Simulation summary

adsorbed Al(CH3)3 on Al3Sc(111) (mixed Al/Sc termination, N(CH3)2 precoverage 4.3 nm⁻²), lateral cell area: 1.16 nm² by rev-vdW-DF2 (remark: the surface itself rearranges) => closest C(ads)–Sc(surf) contact 2.70 angstrom, closest H(ads)–Sc(surf) contact 2.29 angstrom, longest Al-C bond length in the adsorbate 2.01 angstrom